HSE gives Sb substituting for Se (site 3 of 3) in InGa3Se3S in P3m1 (1 in 12) a calculated gap between filled and empty levels of 0.000 eV.

HSE predicts that a neutral vacant Hg site (Va$_\text{Hg}$) (site 1 of 2) in CdHg$_{2}$Se$_{3}$ in P3m1 (24-atom cell) has a calculated gap between filled and empty levels of 0.000 eV.

DFT-LDA gives Sn on the Ga site (Sn$_\text{Ga}$) in In$_{3}$GaSbP$_{3}$ in R3m (1 in 4) a calculated gap between filled and empty levels of 0.000 eV.

GGA-PBEsol predicts that Pb on the In site (Pb$_\text{In}$) in InGaPAs in P3m1 (1 in 9) has a calculated gap between filled and empty levels of 0.000 eV.

DFT-LDA gives neutral interstitial Zr (Zr$_\text{i}$) in ZrSn$_{3}$S$_{8}$ in R$\bar{3}$m (24-atom cell) a calculated gap between filled and empty levels of 0.000 eV.

DFT-LDA predicts that a neutral vacant Se site (Va$_\text{Se}$) (site 5 of 7) in W$_{3}$MoSSe$_{7}$ in P3m1 (36-atom cell) has a calculated gap between filled and empty levels of 0.203 eV.

HSE predicts that Zr substituting for Y in rock-salt YN in Fm-3m (25% Zr) has a calculated gap between filled and empty levels of 0.000 eV.

DFT-LDA gives a neutral W vacancy (next to 3 S and 3 Se) in W2SSeTe2 in P3m1 (24-atom cell) a calculated gap between filled and empty levels of 0.000 eV.

GGA-PBE gives CuAu-I ordered InGaAs$_{2}$ a calculated gap between filled and empty levels of 0.064 eV.

HSEsol gives P on the Se site (P$_\text{Se}$) (site 2 of 3) in Tl$_{2}$Ga$_{2}$SSe$_{3}$ in P3m1 (8.33% P) (remark: doubtful: the step to a band edge, which was taken from another method's bands, may not hold here) a calculated gap between filled and empty levels of 0.000 eV.

GGA-PBE predicts that Ge substituting for P (next to 1 Al and 3 Ga) in Ga2AlP2Sb in P3m1 (1 in 8) has a calculated gap between filled and empty levels of 0.000 eV.

r²SCAN predicts that a neutral Sr vacancy in Sr2InAl7 in C2 (30-atom cell) has a calculated gap between filled and empty levels of 0.000 eV.

revTPSS predicts that Br substituting for Se (site 2 of 2) in WSSe in P-6m2 (1 in 16) has a calculated gap between filled and empty levels of 0.000 eV.

DFT-LDA predicts that a neutral vacant Ge site (Va$_\text{Ge}$) (site 2 of 7) in Ge$_{7}$Si in Pmn2$_{1}$ (32-atom cell) has a calculated gap between filled and empty levels of 0.000 eV.

rev-vdW-DF2 gives neutral interstitial Sn (Sn$_\text{i}$) in SnPt$_{2}$S$_{3}$Se$_{3}$ in P3m1 (36-atom cell) a calculated gap between filled and empty levels of 0.000 eV.

PBEsol0 gives Al on the Si site (Al$_\text{Si}$) (6-fold site) in Ge$_{3}$Si$_{3}$N$_{8}$ in Imm2 (1 in 6) a calculated gap between filled and empty levels of 0.000 eV.